{"compound": "removal of one neutral chlorine atom from gaseous RhCl(PF3)2⁻ to leave Rh(PF3)2⁻", "method": "ωB97M-V//ωB97X-D3(BJ)", "remark": "not checked against measurements", "dissociation energy at 0 K [eV]": 3.83}
{"compound": "the gas-phase dissociation Ti(CF3)(OMe)3⁻ → Ti(CF3)(OMe)2 + OCH3⁻", "method": "ωB97M-V//ωB97X-D3(BJ)", "remark": "not checked against measurements", "dissociation energy at 0 K [eV]": 3.70}
{"compound": "gas-phase dissociation Mg(OH)(OiPr)⁺ → Mg(OH)⁺ + OiPr", "method": "ωB97M-V//ωB97X-D3(BJ)", "remark": "not checked against measurements", "dissociation energy at 0 K [eV]": 2.57}
{"compound": "the gas-phase dissociation SnI2⁺ (rearranged) → SnI⁺ + I", "method": "ωB97M-V//ωB97X-D3(BJ)", "remark": "not checked against measurements", "dissociation energy at 0 K [eV]": 0.80}